Calculated properties

Compound & Space group & Case & Functional & Result \\
\hline
Sn3TeSe5 & R3 & +0.75% biaxial strain in the (0001) plane & r2SCAN+rVV10 & ε$_{⊥}$ (normal to the (0001) plane) -0.775 % \\
Ga2AlAsSb2 & P3m1 & +1.5% uniaxial strain along [0001] & PBEsol & V/N 27.1 A^3/atom \\
InGaSb2O8 & P-1 & - & PBEsol & directional harmonic mean hole mass ⟨1/m$_{h}$*⟩⁻¹ 1.463 m_e; isotropic shear modulus μ (Hill approximation) 87.72 GPa; polycrystalline Young's modulus (Hill) 226.6 GPa; highest phonon frequency at q = 0 for the cell used in the calculation 752.7 1/cm; enthalpy of mixing ΔH$_{mix}$ from the P21/c end members GaSbO$_{4}$ and InSbO$_{4}$ 13.72 meV/atom; isotropic Poisson ratio (VRH) 0.292 \\
KScTe$_{2}$ & P6$_{3}$/mmc & - & LDA & elastic modulus C$_{13}$ 23.03 GPa; elastic modulus C$_{33}$ 62.76 GPa; elastic modulus C$_{44}$ 23.50 GPa; isotropic Poisson ratio (VRH) 0.255; polycrystalline longitudinal elastic wave velocity v$_{l}$ 3.736 km/s; v$_{t}$ (polycrystal) 2.141 km/s \\
ordered Zn$_{0.4}$Cd$_{0.6}$S$_{0.6}$Te$_{0.4}$ & C2 & - & PBEsol & polycrystalline longitudinal elastic wave velocity v$_{l}$ 3.958 km/s; v$_{t}$ (polycrystal) 1.954 km/s; θ$_{D}$ from elastic constants 221.9 K \\
Zr$_{2}$TaN$_{3}$ & Immm & - & r2SCAN & V/N 11.5 A^3/atom \\
ordered In$_{0.5}$Ga$_{0.5}$S$_{0.5}$Te$_{0.5}$ & P-3m1 & - & HSE06+D3(BJ) & computed smallest valence-to-conduction band gap at the same k-point 0.505 eV; directional harmonic mean hole mass ⟨1/m$_{h}$*⟩⁻¹ 0.259 m_e \\
ZrAl2 & P6/mmm & -3% uniaxial strain along [1-100] & WC & DOS within ~0.2 eV of E$_{F}$ 0.379 states/eV per atom; Fermi velocity averaged over the Fermi surface 6.359 10⁵ m/s \\